First-principles data

Q: What does r2SCAN with half a core hole give for an O atom (neighbours Ga at 1.80 Å (which has 3 O), Ga at 1.86 Å (4 O), Zn at 1.99 Å (4 O); 2.76 Å from the defect) at an O vacancy (charge +2; the missing O was bonded to 2 Ga and 1 Zn; nearest metals Ga at 2.1 Å, Zn at 2.6 Å, Zn at 3.0 Å, Ga at 3.3 Å and Zn at 3.4 Å) in non-crystalline Ga-Zn oxide of metal composition Ga:Zn = 1:5 (remark: such values missed their lab check; a learned potential made the glass)?
A: The O K-edge absorption onset shift relative to the same atom without the defect is -0.54 eV and the O K-edge XAS centroid shift vs. the same atom in the defect-free structure is -0.14 eV.

Q: What does r2SCAN with a full core hole give for the O atom (of those within 4 Å) whose 1s level changes most at an O vacancy (charge +2) in amorphous In-Zn oxide (In:Zn = 1:3) (remark: such values missed their lab check; a learned potential made the glass; some sites include a lasting rearrangement of the glass)?
A: The mean change in the oxygen K-edge X-ray absorption onset energy of the same atom on introducing the defect (8 sites coordinated to 2 In and 2 Zn) is -0.14 eV, the mean change in the oxygen K-edge X-ray absorption onset energy of the same atom on introducing the defect (14 sites coordinated to 1 In and 3 Zn) is 0.07 eV, the O K-edge XAS onset shift versus the same atom in the defect-free cell, averaged over 8 sites with 4 Zn neighbours is -0.29 eV, the average shift in the center of gravity of the O K-edge absorption spectrum relative to the same atom without the defect (34 sites) is -0.06 eV, the shift in the centre of gravity of the O K-edge absorption with respect to the same atom in the absence of the defect, minimum across 34 sites is -1.03 eV and the shift of the intensity-weighted mean energy of the oxygen K-edge absorption from the same atom's defect-free value, maximum over 34 sites is 0.58 eV.

Q: What does LAK with a full core hole on r2SCAN geometries give for an O atom (neighbours Ga at 1.96 Å (which has 4 O), Zn at 1.97 Å (4 O), Zn at 2.14 Å (4 O), Zn at 2.14 Å (4 O); 1.78 Å from the defect) at an O vacancy (charge +2; the missing O was bonded to 1 Ga and 3 Zn; nearest metals Ga at 1.8 Å, Zn at 2.0 Å, Zn at 2.3 Å, Zn at 2.5 Å and Ga at 2.9 Å) in amorphous phase of In-Ga-Zn-O with 1:1:4 cation stoichiometry (remark: such values missed their lab check; a learned potential made the glass)?
A: The O K-edge absorption onset shift relative to the same atom without the defect is 0.25 eV and the O K-edge XAS centroid shift vs. the same atom in the defect-free structure is -0.37 eV.

Task: estimate the r2SCAN with a full core hole result for an O atom (neighbours In at 2.11 Å (which has 5 O), In at 2.25 Å (6 O), In at 2.30 Å (5 O), In at 2.34 Å (6 O); 2.25 Å from the defect) at an O vacancy (charge +2; the missing O was bonded to 4 In; nearest metals In at 2.3 Å, In at 2.7 Å, In at 2.7 Å, In at 2.8 Å and In at 3.4 Å) in amorphous In-Zn oxide (In:Zn = 5:1) (remark: such values missed their lab check; a learned potential made the glass).
Answer: O K-edge absorption onset shift relative to the same atom without the defect 0.18 eV and O K-edge XAS centroid shift vs. the same atom in the defect-free structure -0.40 eV

Q: What does r2SCAN with half a core hole give for an O atom (neighbours Ga at 1.92 Å (which has 4 O), Zn at 2.00 Å (4 O), Zn at 2.01 Å (4 O), Zn at 2.15 Å (4 O); 3.04 Å from the defect) at an O vacancy (charge 0; the missing O was bonded to 2 Ga and 1 Zn; nearest metals Ga at 1.7 Å, Zn at 1.9 Å, Ga at 2.9 Å, Ga at 3.0 Å and Ga at 3.6 Å) in non-crystalline Ga-Zn oxide of metal composition Ga:Zn = 1:1 (remark: such values missed their lab check; a learned potential made the glass; includes a lasting rearrangement of the glass)?
A: The O K-edge absorption onset shift relative to the same atom without the defect is 0.96 eV and the O K-edge XAS centroid shift vs. the same atom in the defect-free structure is 0.14 eV.

Q: What does r2SCAN with half a core hole give for an O atom (of a hydroxyl; neighbours Ga at 2.03 Å (which has 5 O), In at 2.08 Å (4 O); H at 0.981 Å; 0.98 Å from the defect) at interstitial H (charge +1; as a hydroxyl; nearest metals Ga at 2.4 Å, In at 2.7 Å, Ga at 2.8 Å, Zn at 2.9 Å and In at 3.5 Å) in amorphous InGaZnO4 with a low mass density of 5.53 g cm⁻³ (remark: such values missed their lab check; a learned potential made the glass)?
A: The O K-edge absorption onset shift relative to the same atom without the defect is 1.77 eV and the O K-edge XAS centroid shift vs. the same atom in the defect-free structure is 1.35 eV.

Task: estimate the r2SCAN with half a core hole result for an O atom (neighbours Ga at 1.81 Å (which has 4 O), Ga at 1.90 Å (3 O), Ga at 2.04 Å (5 O); 2.89 Å from the defect) at an O vacancy (charge 0; the missing O was bonded to 1 In and 2 Ga; nearest metals Ga at 1.3 Å, Ga at 1.6 Å, In at 2.2 Å, In at 3.4 Å and Ga at 3.4 Å) in amorphous phase of In-Ga-Zn-O with 1:4:1 cation stoichiometry (remark: such values missed their lab check; a learned potential made the glass).
Answer: O K-edge absorption onset shift relative to the same atom without the defect -0.26 eV and O K-edge XAS centroid shift vs. the same atom in the defect-free structure 0.04 eV

Task: estimate the LAK with a full core hole on r2SCAN geometries result for an O atom (of a hydroxyl; neighbours Ga at 1.93 Å (which has 5 O), In at 2.23 Å (6 O); H at 0.987 Å; 0.99 Å from the defect) at interstitial H (charge +1; as a hydroxyl; nearest metals Ga at 2.4 Å, In at 2.6 Å, Ga at 2.7 Å, Ga at 3.1 Å and Ga at 3.2 Å) in amorphous In-Ga-Zn oxide (In:Ga:Zn = 3:2:1) (remark: such values missed their lab check; a learned potential made the glass; includes a lasting rearrangement of the glass).
Answer: O K-edge absorption onset shift relative to the same atom without the defect 2.09 eV and O K-edge XAS centroid shift vs. the same atom in the defect-free structure 0.94 eV